First-principles data

Formula	Functional	Interfacial energy γ [J/m^2]
PtSi/GaSb(110)	r2SCAN	0.441
TiN on BAs(001)	r2SCAN	1.51
La on BAs(110)	r2SCAN	-2.73
Er₃Si₅/BAs(001)	r2SCAN	0.291
Gd₅Si₃/Si(001)	r2SCAN	0.408
Y/Cd₂SeTe(110)	r2SCAN	-2.26
MnSi/Ge(110)	r2SCAN	1.53
Zr₅Ge₃/Si(110)	r2SCAN	0.364
Li/InAlAs₂(110)	r2SCAN	-3.33
AuAl₂/AlSb(001)	r2SCAN	0.848
Zr₅Si₃/SiGe(110)	r2SCAN	0.810
Nb/Ga₂AsP(001)	r2SCAN	-0.0539